1. Tc$_2$Ba$_4$Na$_2$O$_{11}$ (space group Amm2, No. 38): r2SCAN shortest Tc–O distance 1.75 Å, shortest Na–O distance 2.21 Å, shortest Ba–O distance 2.69 Å
2. C6H16Br4Cu2N2 (space group P21/c): r2SCAN+rVV10 shortest N–H distance 1.03 Å, shortest H–C distance 1.09 Å, shortest H–Br distance 2.31 Å, shortest Cu–Br distance 2.44 Å
3. CuZnBr3 (space group C2/m): r2SCAN+rVV10 shortest Cu–Br distance 2.34 Å, shortest Zn–Br distance 2.38 Å
4. AlIr$_2$CaSi (space group P4/nmm, No. 129): r2SCAN shortest Ir–Si distance 2.40 Å, shortest Ir–Al distance 2.52 Å, shortest Ca–Ir distance 3.11 Å
5. K$_2$Pu$_3$O$_{14}$Se$_2$ (space group P-1, No. 2): r2SCAN+U shortest Se–O distance 1.69 Å, shortest Pu–O distance 1.76 Å, shortest K–O distance 2.75 Å
6. Bi$_2$PtBa (space group Cmmm, No. 65): r2SCAN+rVV10 shortest Pt–Bi distance 2.77 Å, shortest Ba–Pt distance 3.14 Å
7. SnSrOTe (space group Pnma, No. 62): r2SCAN+rVV10 shortest Sn–O distance 2.02 Å, shortest Sr–O distance 2.44 Å, shortest Sn–Te distance 3.04 Å
8. ZnRh$_2$Mo (space group P4/mmm, No. 123): r2SCAN shortest Rh–Zn distance 2.63 Å, shortest Mo–Rh distance 2.69 Å